Compound; Symmetry; Functional; Remark; Calculated Eg^G₀W₀ [eV]
trigonal SrHfB2O6; P-31c, no. 163; G0W0 from r²SCAN; -; 8.22
monoclinic LiCsO; P21/c, no. 14; G0W0 from r²SCAN; -; 4.62
trigonal ordered Sn0.75Ge0.25S2; P-3m1, no. 164; G0W0 from r²SCAN; -; 2.24
triclinic Nd2(C2H10N2)(SO4)4; P-1, no. 2; G0W0 from r²SCAN; 4f levels left out; 9.58
monoclinic ScMgCsSe2S; P2/m, no. 10; G0W0 from r²SCAN; -; 2.71
MgMoS4; P-42m; G0W0 from r²SCAN; -; 1.84
monoclinic MoBi2O5Cl2; C2/m, no. 12; G0W0 from r²SCAN; -; 3.90
tetragonal CsSi (cesium monosilicide); I-42m, no. 121; G0W0 from r²SCAN; -; 2.26